DFT results

We ran PBE force theorem, Monte Carlo on WMn2Co4Ge (I41/amd) (transition: Curie) and found that its Curie temperature TC from force-theorem exchange parameters is 953 K.
We ran PBE force theorem, Monte Carlo on CrVTe2I (Pnma) (transition: Curie) and found that its Curie temperature TC from force-theorem exchange parameters is 188 K.